At the r2SCAN-D4//ωB97X-D3(BJ) level, the electron-capture-induced dissociation of vapor-phase Ru(OAc) into OAc and Ru⁻ (remark: not checked against measurements; an atom's spin-orbit lowering may be too small) shows a reaction threshold energy from thermochemistry at 0 K of 2.49 eV. According to CCSD(T)//ωB97X-D3(BJ), the gas-phase dissociative ionization e⁻ + EtOH → CH2CH2OH + H⁺ + 2 e⁻ (parent molecule: ethanol) has a reaction threshold energy from thermochemistry at 0 K of 17.92 eV. According to ωB97M-V//ωB97X-D3(BJ), the gas-phase dissociative electron attachment e⁻ + Ta(NtBu)F → Ta(NtBu)⁻ + F (remark: not checked against measurements; spin-contaminated) has a reaction threshold energy from thermochemistry at 0 K of 5.74 eV. According to PBE0-D3(BJ)//ωB97X-D3(BJ), the gas-phase dissociative ionization e⁻ + GeOCl → GeCl⁺ + O + 2 e⁻ (remark: not checked against measurements) has a reaction threshold energy from thermochemistry at 0 K of 11.40 eV. At the B2GP-PLYP-D3(BJ)//ωB97X-D3(BJ) level, the gas-phase ion-pair dissociation e⁻ + RuCl2Br2 → RuCl2Br⁺ + Br⁻ + e⁻ (remark: not checked against measurements; a ground state's spin is unsure) shows a reaction threshold energy from thermochemistry at 0 K of 8.16 eV. At the ωB97M-V//ωB97X-D3(BJ) level, the gas-phase dissociative electron attachment e⁻ + Nb(NtBu)(OH)3 → Nb(OH)3⁻ + NtBu (remark: not checked against measurements) shows a reaction threshold energy from thermochemistry at 0 K of 5.20 eV. At the B2GP-PLYP-D3(BJ)//ωB97X-D3(BJ) level, the gas-phase ion-pair formation e⁻ + AlCl(NMe3) → Al(NMe3)⁺ + Cl⁻ + e⁻ (remark: not checked against measurements) shows a reaction threshold energy from thermochemistry at 0 K of 6.17 eV. At the ωB97M-V//ωB97X-D3(BJ) level, the gas-phase dissociative ionization e⁻ + V(NEtMe)3 → V(NEtMe)2⁺ + NEtMe + 2 e⁻ (remark: not checked against measurements) shows a reaction threshold energy from thermochemistry at 0 K of 8.77 eV. According to CCSD(T)//ωB97X-D3(BJ), the gas-phase dissociative electron attachment e⁻ + SiHEt3 → SiHEt2⁻ + C2H5 (remark: not checked against measurements) has a reaction threshold energy from thermochemistry at 0 K of 2.63 eV. At the PBE0-D3(BJ)//ωB97X-D3(BJ) level, the gas-phase dissociative electron attachment e⁻ + TeBr → Te + Br⁻ (remark: not checked against measurements) shows a reaction threshold energy from thermochemistry at 0 K of -0.93 eV. According to ωB97M-V//ωB97X-D3(BJ), the gas-phase dissociative electron attachment e⁻ + GeH(OMe) → GeH + OCH3⁻ (remark: not checked against measurements) has a reaction threshold energy from thermochemistry at 0 K of 2.26 eV. At the PBE0-D3(BJ)//ωB97X-D3(BJ) level, the gas-phase dissociative ionization e⁻ + Ru(CO)2(PF3) → Ru(CO)(PF3) + CO⁺ + 2 e⁻ (remark: not checked against measurements; a ground state's spin is unsure) shows a reaction threshold energy from thermochemistry at 0 K of 15.80 eV. According to CCSD(T)//ωB97X-D3(BJ), the gas-phase dissociative electron attachment e⁻ + TaCl(OEt) → Ta(OEt)⁻ + Cl (remark: not checked against measurements; a ground state's spin is unsure) has a reaction threshold energy from thermochemistry at 0 K of 4.99 eV. According to PBE0-D3(BJ)//ωB97X-D3(BJ), dissociative electron attachment to gas-phase Rh(CO)<sub>3</sub> producing Rh(CO)<sub>2</sub>⁻ and CO (remark: not checked against measurements) has a reaction threshold energy from thermochemistry at 0 K of -0.56 eV. At the r2SCAN-D4//ωB97X-D3(BJ) level, the gas-phase dissociative electron attachment e⁻ + IrOF3 → IrF3⁻ + O (remark: not checked against measurements; a ground state's spin is unsure) shows a reaction threshold energy from thermochemistry at 0 K of 1.65 eV. According to ωB97M-V//ωB97X-D3(BJ), the gas-phase electron-impact dissociative ionization SiF + e⁻ → F⁺ + Si + 2e⁻ (remark: not checked against measurements) has a reaction threshold energy from thermochemistry at 0 K of 23.56 eV. According to PBE0-D3(BJ)//ωB97X-D3(BJ), the gas-phase dissociative electron attachment e⁻ + SiF(NH2)3 → SiF(NH2)2⁻ + NH2 (remark: not checked against measurements) has a reaction threshold energy from thermochemistry at 0 K of 3.70 eV. At the r2SCAN-D4//ωB97X-D3(BJ) level, the gas-phase ion-pair formation e⁻ + MoCl3(PMe3)2 → MoCl3(PMe3)⁻ + PMe3⁺ + e⁻ (remark: not checked against measurements) shows a reaction threshold energy from thermochemistry at 0 K of 6.96 eV. According to ωB97M-V//ωB97X-D3(BJ), dissociative electron ionisation of an isolated WCl<sub>3</sub>(NH<sub>2</sub>) molecule into WCl<sub>2</sub>(NH<sub>2</sub>)⁺, atomic chlorine and 2 outgoing electrons (remark: not checked against measurements; a ground state's spin is unsure) has a reaction threshold energy from thermochemistry at 0 K of 11.47 eV. At the r2SCAN-D4//ωB97X-D3(BJ) level, the gas-phase dissociative ionization e⁻ + MoO(NH2)2 → MoO(NH2) + NH2⁺ + 2 e⁻ (remark: not checked against measurements; a ground state's spin is unsure) shows a reaction threshold energy from thermochemistry at 0 K of 14.50 eV. According to PBE0-D3(BJ)//ωB97X-D3(BJ), the gas-phase ion-pair formation e⁻ + SiH3CH2SiH2Me → SiH2Me⁻ + CH2SiH3⁺ (rearranged) + e⁻ (parent molecule: 1,3-disilabutane) (remark: not checked against measurements) has a reaction threshold energy from thermochemistry at 0 K of 9.63 eV. At the ωB97M-V//ωB97X-D3(BJ) level, dissociative attachment of a free electron to an isolated FeI molecule producing Fe and I⁻ (remark: not checked against measurements; a ground state's spin is unsure) shows a reaction threshold energy from thermochemistry at 0 K of -0.99 eV. At the B2GP-PLYP-D3(BJ)//ωB97X-D3(BJ) level, the gas-phase dissociative ionization e⁻ + SiS2 → SiS + S⁺ + 2 e⁻ (remark: not checked against measurements) shows a reaction threshold energy from thermochemistry at 0 K of 13.67 eV. At the ωB97M-V//ωB97X-D3(BJ) level, the gas-phase electron-impact dissociative ionization AuI + e⁻ → I⁺ + Au + 2e⁻ (remark: not checked against measurements; includes a large, rough spin-orbit shift) shows a reaction threshold energy from thermochemistry at 0 K of 12.57 eV. According to PBE0-D3(BJ)//ωB97X-D3(BJ), dissociative electron ionisation of an isolated SnH<sub>2</sub>F<sub>2</sub> molecule into SnH<sub>2</sub>F⁺, atomic fluorine and 2 outgoing electrons (remark: not checked against measurements) has a reaction threshold energy from thermochemistry at 0 K of 12.98 eV. According to r2SCAN-D4//ωB97X-D3(BJ), the gas-phase dissociative electron attachment e⁻ + MoMeCl4 → MoCl4 + CH3⁻ (remark: not checked against measurements) has a reaction threshold energy from thermochemistry at 0 K of 1.08 eV. At the B2GP-PLYP-D3(BJ)//ωB97X-D3(BJ) level, electron-impact ion-pair formation from gas-phase BFI giving BI⁺ and F⁻ (remark: not checked against measurements) shows a reaction threshold energy from thermochemistry at 0 K of 11.41 eV. At the r2SCAN-D4//ωB97X-D3(BJ) level, dissociative attachment of a free electron to an isolated WS molecule to form W⁻ and S (remark: not checked against measurements; includes a large, rough spin-orbit shift; a ground state's spin is unsure) shows a reaction threshold energy from thermochemistry at 0 K of 4.04 eV. At the B2GP-PLYP-D3(BJ)//ωB97X-D3(BJ) level, the reaction GaF<sub>3</sub>(C<sub>2</sub>H<sub>4</sub>)(g) + e⁻ → GaF<sub>2</sub>(C<sub>2</sub>H<sub>4</sub>)(g) + F⁻(g) (remark: not checked against measurements) shows a reaction threshold energy from thermochemistry at 0 K of 1.93 eV. At the CCSD(T)//ωB97X-D3(BJ) level, the gas-phase ion-pair formation e⁻ + AlH(OEt) → AlH⁻ + OEt⁺ (rearranged) + e⁻ (remark: not checked against measurements) shows a reaction threshold energy from thermochemistry at 0 K of 9.55 eV. According to r2SCAN-D4//ωB97X-D3(BJ), the AsO + F⁺ + 2e⁻ channel in the electron ionization of gas-phase AsOF (remark: not checked against measurements) has a reaction threshold energy from thermochemistry at 0 K of 22.38 eV. According to ωB97M-V//ωB97X-D3(BJ), the OH⁻ + Sc(OH)<sub>2</sub> fragmentation channel in DEA to gaseous Sc(OH)<sub>3</sub> (remark: not checked against measurements) has a reaction threshold energy from thermochemistry at 0 K of 3.72 eV.